Calculated properties

Task: estimate the rev-vdW-DF2//r2SCAN+rVV10 result for the reaction O-AlMeCl* + NH3 → O-AlCl(NH2)* + CH4 (co-reactant's ligand exchange; following O-H* + AlMe2Cl → O-AlMeCl* + CH4; the grafted Al is bonded to one O and one OH of the surface) on hydroxylated α-cristobalite SiO2(101) with 4.9 single silanols per nm² (lateral cell area of 1.63 nm²) (remark: r2SCAN+rVV10 missed its lab check on barriers; the saddle covers only part of the step).
Answer: forward reaction barrier from the adsorbed state 1.25 eV, saddle-point energy relative to the separated reactants 0.07 eV and reverse barrier from the adsorbed products 1.03 eV

Q: What does RPBE//r2SCAN+rVV10 give for the reaction Si3H8(g) → SiH(SiH3)2* + H* (dissociative adsorption) at two bonded surface atoms (bare Si and bare Si) on otherwise hydrogen-covered silicon (110) surface (lateral cell area of 1.25 nm²) (remark: r2SCAN+rVV10 missed its lab check on barriers)?
A: The forward reaction barrier from the adsorbed state is 0.31 eV, the saddle-point energy relative to the separated reactants is 0.56 eV, the reverse reaction barrier is 2.08 eV and the overall kinetic barrier (largest cumulative energy climb between any state and a later one) is 0.56 eV.